Calculated properties

PBEsol predicts that Sr3BeN2O [P4/mmm] has an E_form of -1.43 eV per atom.

r2SCAN gives ordered LiBr0.5I0.5 [Cm] a conduction-band effective mass of 0.39 m0.

r2SCAN predicts that a slab cut parallel to the (100) plane of LaSnO (approximately 10 Å thick, indexed in the ordered unit cell, with Lu on the outermost La sites) has an electronic density of states near the Fermi level (within about 0.2 eV) of 0.217 states/eV per atom.

PET-OMat-S (machine-learned potential) gives Y2OsNiSi3Ge [Pm] a cell volume per atom of 17.7 Å3/atom.

HSE06 predicts that the (010) surface of SnGeBi2Se5 [Cm] (film thickness 11.6 Å) has a theoretical band-gap energy of 1.49 eV.

HISS gives the (110) surface of AgIn5 [P4/mmm] (9.2 Å film) a work function Φ of 4.09 eV.

r2SCAN gives neutral V_Al (site 2 of 5) in InGaAl5P7 [R3m] (cell size N_atoms = 42) (remark: doubtful) a net spin magnetic moment per cell of 1 Bohr magnetons and a highest spin magnetic moment among all atomic sites of 0.111 Bohr magnetons.

HSE06 gives the (100) surface of perovskite zinc metagermanate [Pnma] (film thickness 7.6 Å) an average nearest-neighbor distance ⟨d_NN⟩ of 1.856 angstrom, a slab thickness d between the centres of the outermost atoms of 7.130 angstrom and a minimum atomic pair distance r_min of 1.763 angstrom.